Simulation summary

compound, symmetry, case, method, result
ZnGa₂GeAs₄, I4̄, temperature: 300, Boltzmann equation in r2SCAN+rVV10, "r²SCAN+rVV10 κ_l,avg at T = 300 K 27.7 W/mK; lowest directional κ_L at 300 K (r2SCAN, phonon BTE) 26.21 W/mK; max/min LTC anisotropy at 300 K (DFT-r2SCAN + BTE) 1.08; average relative linewidth ⟨Γ/ω⟩ at 300 K from the r2SCAN phonon Boltzmann equation 0.62 %; wave-like tunneling fraction of the lattice thermal conductivity at 300 K from the Boltzmann transport equation with r2SCAN 0.53 %"
Mg2Cd3Se5, I-4m2, -, DFT (r2SCAN), theoretical E_P at the smallest direct gap 6.69 eV
Mo₂IrB₂, Pnnm, -, DFT (r2SCAN), D_calc 12.04 g/cm3; energy relative to competing phases 43 meV per atom; cohesive energy of the solid 6.58 eV per atom; density of states at the Fermi level 0.47 per eV per atom
Tb4PtGa12, Im-3m, -, "r2SCAN, at 300 K with vibrations", equilibrium volume at 300 K (r2SCAN + phonons) 18.78 Å³/atom